DFT results

When SrPtTe in P213 is calculated with the learned potential PET-MAD, at its own relaxed structure and not DFT's, the V0 (MLIP-relaxed structure) is 28.15 Å³ per atom, the MLIP formation energy (MLIP-relaxed structures) is -1.126 eV atom⁻¹ and the MLIP energy above competing phases (MLIP-relaxed structures) is 274 meV/atom.
When Na2Mo3Te3 in P-6m2 is calculated with the learned potential PET-MAD, at its own relaxed structure and not DFT's, the V0 (MLIP-relaxed structure) is 25.11 Å³ per atom, the MLIP formation energy (MLIP-relaxed structures) is -0.545 eV atom⁻¹ and the MLIP energy above competing phases (MLIP-relaxed structures) is 71 meV/atom.
When BaPPt3 in P4mm is calculated with the learned potential PET-MAD, at its own relaxed structure and not DFT's, the V0 (MLIP-relaxed structure) is 19.41 Å³ per atom, the MLIP formation energy (MLIP-relaxed structures) is -0.881 eV atom⁻¹ and the MLIP energy above competing phases (MLIP-relaxed structures) is 43 meV/atom.
When Te3Zr2 in P3m1 is calculated with the learned potential PET-MAD, at its own relaxed structure and not DFT's, the V0 (MLIP-relaxed structure) is 28.87 Å³ per atom, the MLIP formation energy (MLIP-relaxed structures) is -1.025 eV atom⁻¹ and the MLIP energy above competing phases (MLIP-relaxed structures) is 75 meV/atom.